Calculated properties

| Formula | Space group | Functional | Result |
|---|---|---|---|
| Sc-Ir-Pt-In compound Sc5IrPt2In2 | P4/mbm | r2SCAN | principal component of the electric field gradient at the indium site -4.96 ×10²¹ V/m²; EFG asymmetry (In) 0.05; magnitude of the In quadrupole coupling constant 92.6 MHz; highest NQR transition frequency for In 15.4 MHz |
| barium copper bismuth antimonide BaCuBiSb | P4/nmm | r2SCAN+rVV10 | ρλ along the worst axis 167 ×10⁻¹⁶ Ω m² |
| strontium lanthanum rhodium oxide SrLa2RhO6 | P21/c | r2SCAN | electron effective mass at 6° from the a axis 11 mₑ; me*[010] 29 mₑ; effective mass of electrons at an angle of 6° to the normal of the ab plane 33 mₑ |
| Nb-Rh-Pd compound Nb3Rh3Pd2 | Immm | r2SCAN | heat of formation -0.43 eV per atom |
| rubidium cadmium beryllium fluoride RbCdBe2F8 | C2/m | HSE06 | calculated energy gap 2.85 eV |
| cesium sodium rhodium chloride Cs2NaRhCl6 | Fm-3m | HSE06 | calculated min. direct gap 3.04 eV; calculated SOC-corrected band gap 2.97 eV |
| C3H8MgN2O6 | P212121 | r2SCAN+rVV10 | m*h,∥c 6.0 mₑ; hole effective mass along [100] 16 mₑ; m*h,b 18 mₑ |
| Zr4SbAs2P | P-6m2 | r2SCAN | PDOS(EF) of zirconium 4d orbitals per eV per atom of Zr 0.49; PDOS(EF) of antimony 5s orbitals per eV per atom of Sb 0.009; PDOS(EF) of antimony 5p orbitals per eV per atom of Sb 0.063; PDOS(EF) of arsenic 4s orbitals per eV per atom of As 0.001; PDOS(EF) of arsenic 4p orbitals per eV per atom of As 0.038; PDOS(EF) of phosphorus 3p orbitals per eV per atom of P 0.043 |